Calculated properties

InAl₂B₂BiSb₄ (space group No. 44), strained +0.75% in shear between [001] and [100] | PET-MAD-S 1.6 (machine-learned potential) | energy relative to the unstrained cell 0.207 meV/atom | shear stress 0.353 GPa